Crystal & Case & Method & Remark & Result \\
\hline
an O vacancy with added N near the interface of amorphous Al2O3 on amorphous InGa3Zn2O8 & 1.2 Å into the amorphous Al2O3 from interface 1 & HSE06 hybrid DFT & one site in one model; the passivant doesn't stay bonded at the defect; this method missed its lab check & one third of the trace of the 14N hyperfine tensor A, atom with the most spin, charge state +4 17.2 MHz \\
vacancy on the Ga site near the interface of SiO$_2$ on both polar surfaces of Al$_{0.25}$Ga$_{0.75}$N & 5.8 Å deep in Al$_{0.25}$Ga$_{0.75}$N, measured from interface 1 (metal-polar (0001) face of Al$_{0.25}$Ga$_{0.75}$N against SiO$_2$), 4 N neighbours & HSE06 hybrid DFT & one site in one model; the defect moves or rebonds away from this site; this method missed its lab check & one third of the trace of the 14N hyperfine tensor A, atom with the most spin, charge state +4 33.6 MHz \\
near-interface Al vacancy in Al$_2$O$_3$/Al$_{0.25}$Ga$_{0.75}$N(0001) & 0.8 Å into Al$_{0.25}$Ga$_{0.75}$N from interface 1, Ga-polarity (0001) face of Al$_{0.25}$Ga$_{0.75}$N touching Al$_2$O$_3$, 3 bonds to N and 1 to O & HSE06 hybrid DFT & one site in one model; this method missed its lab check & one third of the trace of the 14N hyperfine tensor A, atom with the most spin, charge state +1 29.5 MHz \\
N_O substitutional defect near the SiO$_2$/GaN interface, polar-face model & depth 6.0 Å in a-SiO$_2$ from interface 2 with the N face (000$\bar{1}$) of GaN, site with 2 Si neighbours & HSE06 hybrid DFT & one site in one model; this method missed its lab check & one third of the trace of the 14N hyperfine tensor A, atom with the most spin, charge state +1 29.2 MHz \\
N on O's site with added H near the interface of amorphous SiO2 on amorphous InGaZnO4 (model 2) & 3.5 Å into the amorphous InGaZnO4 from interface 2 & HSE06 hybrid DFT & one site in one model; the passivant doesn't stay bonded at the defect; its depth differs with its charge; this method missed its lab check & one third of the trace of the 14N hyperfine tensor A, atom with the most spin, charge state +4 16.0 MHz \\
O vacancy with 2 N in place of 2 O beside it near the interface of amorphous HfO2 on monolayer WS2 & z = 1.1 Å into amorphous HfO$_2$, with z = 0 at interface 1 & HSE06+D3(BJ) & one site in one model; this method missed its lab check & one third of the trace of the 14N hyperfine tensor A, atom with the most spin, charge state +1 17.7 MHz \\
N substituting for O, with H added, near the a-HfO$_2$/a-In$_2$O$_3$ interface & z = 2.3 Å into amorphous In$_2$O$_3$, with z = 0 at interface 1 & HSE06 hybrid DFT & one site in one model; the passivant doesn't stay bonded at the defect; its depth differs with its charge; this method missed its lab check & one third of the trace of the 14N hyperfine tensor A, atom with the most spin, charge state +1 25.0 MHz \\
a Ga vacancy near the interface of pseudomorphic Al0.25Ga0.75N on GaN(0001) & 3.5 Å into the Al0.25Ga0.75N from interface 2, the N face, (000-1), of GaN against Al0.25Ga0.75N, at a site bonded to 4 N & HSE06 hybrid DFT & one site in one model; the defect moves or rebonds away from this site; this method missed its lab check & one third of the trace of the 14N hyperfine tensor A, atom with the most spin, charge state +4 30.9 MHz \\